According to GGA-PBEsol, AlB$_{3}$Sb$_{2}$As$_{2}$ (Cm, no. 8) has a formation energy referenced to the Cm phases of AlB$_{3}$As$_{4}$ and AlB$_{3}$Sb$_{4}$ of 77.57 meV per atom.